Computed values

According to r2SCAN, Ga8AlInAs10 (space group P-4, No. 81) (remark: doubtful: it includes the strain energy of another functional's geometry) has an alloy formation enthalpy from the I-4 parent compounds Ga4AlAs5 and Ga4InAs5 of 2.200 meV per atom.